Compound  System  Method  Remark  Highest harmonic wavenumber of H [cm-1]  Bader charge of H [e]
V_O–H complex with a single H in low-density a-InGaZnO4 (density 5.24 g/cm³)  q = -1, H–Ga = 1.65 Å, H–Zn = 1.72 Å, nearest O at 2.76 Å from H  DFT-r2SCAN  a learned potential made the glass; this method's wavenumbers just missed their lab check  1719  -0.45